First-principles data

4H-carborundum, O_{C}, 4H polytype, hexagonal (h) C site, charge +1, 1 unpaired electron, no free-carrier scattering, 1e20 defects/cm³, averaged over directions / r2SCAN + T-matrix and Boltzmann transport (remark: this method missed its lab check on dopants that give free carriers; the defect's scattering is probably a little low; leaves out scattering by the defect's spin or reorientation) / lattice thermal conductivity at 300 K (with only the defect's force-constant change): 216 W/(m K)
monoclinic hafnium(IV) oxide, C_{O}-Mg_{Hf} associate, in its lowest form at each charge / DD-r2SCAN (remark: not checked against measurements) / lowest principal value of the elastic dipole (positive if it expands the crystal) (charge +2, Fermi level at the valence band top): -2.2 eV / middle principal value of the elastic dipole (positive if it expands the crystal) (charge +2, Fermi level at the valence band top): 2.0 eV / highest principal value of the elastic dipole (positive if it expands the crystal) (charge +2, Fermi level at the valence band top): 4.9 eV
gaseous Ru(cod), name: (1,5-cyclooctadiene)ruthenium / binary-encounter-Bethe (BEB) theory on Hartree-Fock orbitals with an ωB97M-V threshold (remark: not checked against measurements; Hartree-Fock's electronic state may differ from DFT's) / total electron-impact ionization cross section at 50 eV: 26.2 Å² / total electron-impact ionization cross section at 70 eV: 27.4 Å² / total electron-impact ionization cross section at 100 eV: 26.6 Å² / total electron-impact ionization cross section at 200 eV: 21.0 Å² / total electron-impact ionization cross section at 500 eV: 12.3 Å² / total electron-impact ionization cross section at 1000 eV: 7.45 Å²
organosilicate glass (SiCOH) with CH3/Si = 2/3 (Si₂₇C₁₈O₄₅H₅₄ model), one NH3 molecule, at one cell's lowest site, centred 2.11 Å from the nearest atom of the undisturbed glass, closest contact H to H 2.22 Å, at rest / r2SCAN+rVV10 (remark: the glass is a bond-switching model) / Bader charge of the molecule: 0.01 e / longest bond length in the molecule: 1.021 Å / largest displacement of an atom of the glass: 0.55 Å / strain energy of the glass: 0.04 eV
an N dangling bond (backed by two Si) near the interface of Si3N4 on Si(001), 1.6 Å into the amorphous Si3N4 from interface 2, total charge +1, reaction: N-H → bare N + H in a nearby bond / DFT-HSE06 (remark: one path at one site in one model; a carrier stays in the bands, so the reacting atoms have another charge; not checked against measurements) / forward barrier: 3.26 eV
gaseous CoMe(CO)2, name: dicarbonyl(methyl)cobalt / PBE0-D3(BJ)//ωB97X-D3(BJ) (remark: not checked against measurements) / vertical ionization energy: 8.27 eV / vertical electron affinity: 0.91 eV / adiabatic electron affinity: 1.29 eV / anion vertical detachment energy: 1.50 eV
a-InGaZnO₄ cooled at a rate of 270 × 10¹² K/s, O atom (bonded to 3 In and 1 Ga at 1.87 to 2.33 Å), defect-free, quenched sample 3 / DFT-r2SCAN (remark: such values missed their lab check; a learned potential made the glass) / quadrupole coupling C_Q of ¹⁷O: 2.68 MHz / field-gradient asymmetry η: 0.77
Al-terminated Al₃Ti(110) slab carrying adsorbed Al(CH₃CH(CH₂)CH₃)I2 / rev-vdW-DF2 (remark: this method missed its lab check on binding energies; an adsorbate has partly split; some starts fell apart, so it may be short-lived) / harmonic free energy of adsorption at 10 Pa (200 °C): -0.73 eV / harmonic free energy of adsorption at 10 Pa (300 °C): -0.44 eV / harmonic free energy of adsorption at 10 Pa (400 °C): -0.16 eV
hydroxylated monoclinic ZrO₂ (-111) surface with a bridging OH density of 4.5 nm⁻², reaction [C2H3O2]* + MoCl5 → Cl* + [C2H3O2]MoCl4* at a full inhibitor layer of acetic acid (bound by AcOH + OH* → C2H3O2* + H2O; 4.5 per nm²), 1.33 nm² cell, gas at 10 Pa / transition-state theory on r2SCAN+rVV10 (remark: not checked against measurements; an unconfirmed saddle; other bonds change too; with estimated vibrations) / log10 of the prefactor of the reaction from the adsorbed state in s⁻¹ (400 °C): 10.6 / log10 of the rate constant of the reaction from the adsorbed state in s⁻¹ (400 °C): 6.3
the gas-phase dissociative ionization e⁻ + SeHMe → SeH⁺ + CH3 + 2 e⁻ / ωB97M-V//ωB97X-D3(BJ) (remark: not checked against measurements) / thermochemical threshold energy at 0 K: 12.40 eV
gaseous CCl2I, name: dichloroiodomethyl radical / CCSD(T)//ωB97X-D3(BJ) (remark: not checked against measurements) / vertical ionization energy: 8.05 eV / vertical electron affinity: 0.98 eV / adiabatic electron affinity: 2.23 eV / anion vertical detachment energy: 3.13 eV
the reaction CH2NH2* → CH2* + NH2* on Si-terminated tetragonal MoSi2(112) / r2SCAN+rVV10//rev-vdW-DF2 (remark: the same calculation in rev-vdW-DF2 missed its lab check) / activation barrier from the adsorbed reactant: 1.05 eV
clean tungsten (110) surface, Hf(NO3)4 adsorbed on a full inhibitor layer of acetic acid (bound by AcOH → C2H3O2* + ½ H2; 7.4 per nm²), 1.48 nm² cell, gas at 10 Pa / transition-state theory on optB88-vdW//r2SCAN+rVV10 (remark: not checked against measurements; the adsorbed precursor is ionized, so this holds only at about one per cell; with estimated vibrations) / log10 of the equilibrium fractional coverage by the intact molecule, ignoring reactions (250 °C): -3.8
OH-terminated amorphous SiO₂ (4.1 OH nm⁻²), reaction Ru(tmm)(CO)3 → Ru(tmm)(CO)2* + CO (Ru(tmm)(CO)3 = tricarbonyl(trimethylenemethane)ruthenium) at a full inhibitor layer of benzotriazole (bound by benzotriazole + OH* → C6H4N3* + H2O; 2.1 per nm²), less one molecule per cell,, 1.45 nm² cell, gas at 10 Pa / transition-state theory on optB88-vdW//r2SCAN+rVV10 (remark: not checked against measurements; a lower path may exist; from a constrained structure, not a true saddle; one patch of a glass that a learned potential made; the reference layer relaxed to a lower form; the slab has a lower form; with estimated vibrations) / log10 of the net rate per site in s⁻¹, ignoring competing reactions (150 °C): -16.4 / log10 of the net rate per site in s⁻¹, ignoring competing reactions (250 °C): -13.6 / log10 of the net rate per site in s⁻¹, ignoring competing reactions (350 °C): -11.7
an isolated pair of neutral Hf and Ta atoms, lowest electronic state found, relative to the separate atoms / scalar-relativistic PBE0 (remark: not checked against measurements; lacks spin-orbit coupling, which matters here) / interaction energy (1.8 Å apart): 1.557 eV / interaction energy (2 Å apart): -1.505 eV / interaction energy (2.2 Å apart): -2.687 eV
OH-terminated amorphous Al₂O₃ (7.2 OH nm⁻²), reaction O-[C3H7Cl2Si]* + MoO2Cl2 → O-MoOCl2(O[C3H7Cl2Si])* at a full inhibitor layer of trichloro(propyl)silane (bound by Si(nPr)Cl3 + H* → SiC3H7Cl2* + HCl; 2.7 per nm²), 1.11 nm² cell / ωB97M-V//r2SCAN+rVV10 (remark: not checked against measurements; one patch of a glass that a learned potential made; the slab has a lower form) / reaction energy (from the separated reactants to the adsorbed products): -0.99 eV